DFT results

| compound | space group | case | functional | remark | result |
|---|---|---|---|---|---|
| BaSnF4 | P4/nmm | interstitial H, in the growth that favours it most | r²SCAN+rVV10 with HSE06 band edges | - | formation energy with Fermi level in mid gap 1.28 eV |
| MgGeN2 | Cm | Co on Mg's site, site 2a at 0 0 0 | r²SCAN with HSE06 band edges | further charges may be stable | transition level above valence band (+1/0) 0.96 eV; transition level below conduction band (+1/0) 1.79 eV |
| BiMgSr<sub>2</sub>Sb | Cmc2<sub>1</sub>, No. 36 | (100) slab, BiMgSr2Sb-terminated, with BiMgSr2Sb beneath, from the bulk band edges | r²SCAN+rVV10 | - | electron affinity 2.86 eV |
| CuRbO | I4/mmm, No. 139 | Cu and Rb on each other's sites, charge: 0 | r2SCAN | ends as another defect, in which an exchanged atom lies far from the site that it was given | energy to exchange two nearby atoms 2.37 eV |
| CuPt-ordered Ga<sub>0.5</sub>Al<sub>0.5</sub>As | R3m, No. 160 | europium atom occupying a gallium lattice site | r²SCAN with HSE06 band edges | further charges may be stable | unpaired electrons (charge 0) 6; unpaired electrons (charge -1) 7 |
| bixbyite In2O3 | Ia-3 | Ti on In's site next to interstitial O | r2SCAN | - | transition level above valence band (+2/+1) -0.18 eV; transition level above valence band (+1/-1) 1.39 eV |
| Sr2GaAlSe5 | Cmc21 | Li on Sr's site, site 4a at 0 0.12 0, in the growth that favours it most | r²SCAN+rVV10 with HSE06 band edges | further charges may be stable | formation energy with Fermi level in mid gap 0.10 eV |
| BiAsSe | Pnma, No. 62 | (210) slab, BiAsSe-terminated, with BiAsSe beneath | r²SCAN+rVV10 | - | tensile surface stress averaged over directions 0.0 N/m |